1. otherwise H-covered Si(110), reaction BCl3(g) → BCl2* + Cl* (dissociative adsorption) at two top atoms that surface each other across a trough (bare Si and bare Si), 1.25 nm² cell: RPBE//r2SCAN+rVV10 (remark: not checked against measurements) ΔE_rxn from the separated reactants to the product -1.43 eV